With transition-state theory on rev-vdW-DF2//r2SCAN+rVV10, we obtain for HfCl4 adsorbed on a full inhibitor layer of dichlorodimethylsilane (bound by SiMe2Cl2 + H* → SiC2H6Cl* + HCl; 3.3 per nm²) on amorphous HfO2 with 6.7 OH per nm² (1.19 nm² cell) (remark: not checked against measurements; one patch of a glass that a learned potential made; with estimated vibrations) an Arrhenius E_des for intact molecular desorption at 250 °C of 0.55 eV, a log10 of the rate coefficient for molecular desorption in s⁻¹ at 150 °C of 11.7 and a log10 of the rate coefficient for molecular desorption in s⁻¹ at 250 °C of 12.9.

Calculations on tris(cyclopentadienyl)lanthanum adsorbed on a full inhibitor layer of (dimethylamino)trimethylsilane (bound by SiMe3(NMe2) → SiC5H14N* + ½ H2; 2.0 per nm²), less one molecule per cell, on bare W(110) surface (1.48 nm² periodic slab, gas held at 10 Pa) with transition-state theory on r2SCAN+rVV10 (remark: not checked against measurements; with estimated vibrations) yield a log10 of the fractional coverage of physisorbed or chemisorbed intact molecules in equilibrium with the gas at 250 °C, not counting reactions of 0.0.

With r2SCAN+rVV10, we obtain for the reaction Si(OH)(OtBu)3 → Si(OH)(OtBu)2* + OtBu* (Si(OH)(OtBu)3 = tris(tert-butoxy)(hydroxy)silane) at a full inhibitor layer of butanethiol (bound by BuSH → C4H9S* + ½ H2; 5.9 per nm²) on bare Mo(110) surface (supercell area of 1.54 nm²) (remark: not checked against measurements; a structure isn't fully relaxed; a surface atom is drawn up, over an unknown barrier; from a constrained structure, not a true saddle) a transition-state energy relative to the separated reactants of 9.94 eV, an activation barrier from the adsorbed state of 10.58 eV and an inhibitor-induced shift in transition-state energy (inhibited minus uninhibited surface, each at its best site) of 11.62 eV.

Calculations on the reaction C4H9S* + H2 → BuSH + H* at a full inhibitor layer of butanethiol (bound by BuSH + OH* → C4H9S* + H2O; 5.7 per nm²) on wurtzite CoO(0001) with 5.7 bridging OH per nm² (a model of cobalt's native oxide) (1.40 nm² cell) with optB88-vdW//r2SCAN+rVV10 (remark: r2SCAN+rVV10 missed its lab check on layers' densities and losses; the reference surface relaxed to a lower form; the surface rearranged as it relaxed; this method nearly closes the oxide's gap) yield an overall energy change of reaction from isolated reactants to isolated products of 1.81 eV.

With rev-vdW-DF2//r2SCAN+rVV10, we obtain for bis(ethylcyclopentadienyl)ruthenium adsorbed on a full inhibitor layer of imidazole (bound by imidazole → C3H3N2* + ½ H2; 6.1 per nm²), less one molecule per cell, on bare Cu(111) surface (supercell area of 1.48 nm²) (remark: not checked against measurements) an energy of molecular adsorption, with negative values meaning bound of -0.61 eV.

Calculations on the reaction [C4H9S]* + MoCl5 → Cl* + [C4H9S]MoCl4 at a full inhibitor layer of butanethiol (bound by BuSH + OH* → C4H9S* + H2O; 3.8 per nm²), less one molecule per cell, on model Ru native oxide: disordered RuO₂ overlayer on Ru(0001), 3.8 OH per nm² (supercell area of 1.57 nm²) with r2SCAN+rVV10 (remark: not checked against measurements; from a constrained structure, not a true saddle; its electronic state is in doubt; one patch of a glass that a learned potential made; the reference layer relaxed to a lower form) yield a transition-state energy relative to the separated reactants of -0.89 eV.

Calculations on the reaction Ru(C6H6)(chd·H)* + H2 → RuH(C6H6)* + chd·H2 on amorphous Al₂O₃ surface with an OH density of 7.2 nm⁻² and chemisorbed O-Ru(C₆H₆)(chd·H)* formed when Ru(C₆H₆)(chd) reacts at O-H* with H transferred to the chd ligand (1.11 nm² periodic slab, gas held at 10 Pa) with transition-state theory on ωB97M-V//r2SCAN+rVV10 (remark: not checked against measurements; a higher saddle may lie on the way; a lower path may exist; one patch of a glass that a learned potential made; the slab has a lower form) yield a log10 of the forward rate constant from the adsorbed state (s⁻¹) at 250 °C of 2.8.

Calculations on the reaction [C4H9S]* + Si(OH)(OtBu)3 → OH* + [C4H9S]Si(OtBu)3 (Si(OH)(OtBu)3 = tris(tert-butoxy)(hydroxy)silane) at a full inhibitor layer of butanethiol (bound by BuSH → C4H9S* + ½ H2; 5.7 per nm²), less one molecule per cell, on bare Ru(0001) surface (supercell area of 1.57 nm²) with rev-vdW-DF2//r2SCAN+rVV10 (remark: not checked against measurements; a surface atom is drawn up, over an unknown barrier; an inhibitor lifts off the surface, over an unknown barrier; from a constrained structure, not a true saddle) yield a transition-state energy relative to the separated reactants of 6.91 eV and an activation barrier from the adsorbed state of 7.57 eV.

With transition-state theory on HSE06-D3(BJ)//r2SCAN+rVV10, we obtain for tris(tert-butoxy)(hydroxy)silane adsorbed on a full inhibitor layer of (dimethylamino)trimethylsilane (bound by SiMe3(NMe2) + H* → SiC3H9* + C2H7N; 2.8 per nm²), less one molecule per cell, on a-SiO₂ (4.1 OH/nm²) (1.45 nm² periodic slab, gas held at 10 Pa) (remark: not checked against measurements; one patch of a glass that a learned potential made; the slab has a lower form; with estimated vibrations) a log10 of the fractional coverage of physisorbed or chemisorbed intact molecules in equilibrium with the gas at 250 °C, not counting reactions of -6.9.

With transition-state theory on rev-vdW-DF2//r2SCAN+rVV10, we obtain for the reaction C2H5O* + H2 → EtOH + H* at a full inhibitor layer of ethanol (bound by EtOH + OH* → C2H5O* + H2O; 3.4 per nm²) on amorphous MoO₃ slab with a surface OH density of 4.1 per nm², modeling the native oxide on molybdenum (1.46 nm² periodic slab, gas held at 10 Pa) (remark: r2SCAN+rVV10 missed its lab check on layers' densities and losses; one patch of a glass that a learned potential made) an activation energy for reaction out of the adsorbed state from the Arrhenius equation at 250 °C of 1.51 eV, a log10 of the forward rate constant from the adsorbed state (s⁻¹) at 250 °C of -3.7 and a log10 of the reaction probability per surface collision at 250 °C of -17.4.

Calculations on an inhibitor layer of 3-hexyne (bound by hexyne → C6H9* + ½ H2) on bare cubic TaN(100), distorted (1.54 nm² cell) with optB88-vdW//r2SCAN+rVV10 (remark: r2SCAN+rVV10 missed its lab check on layers' densities and losses; its electronic state is in doubt) yield a reaction energy per added molecule from 0 to 0.6 per nm² of -2.19 eV.

With transition-state theory on optB88-vdW//r2SCAN+rVV10, we obtain for the reaction C2H5S* → C2H4 + SH* at a full inhibitor layer of diethyl disulfide (bound by Et2S2 → 2 C2H5S*; 2.8 per nm²) on bare TiN(100) slab (supercell area of 1.78 nm²) (remark: r2SCAN+rVV10 missed its lab check on layers' densities and losses; a lower path may exist; the loss may only thin the layer; with estimated vibrations) a log10 of the net rate per site in s⁻¹ at 150 °C, for this reaction in the absence of competing ones of -7.5, a log10 of the net rate per site in s⁻¹ at 250 °C, for this reaction in the absence of competing ones of -3.3, a log10 of the net rate per site in s⁻¹ at 350 °C, for this reaction in the absence of competing ones of -0.5 and a log10 of the net rate per site in s⁻¹ at 450 °C, for this reaction in the absence of competing ones of 1.6.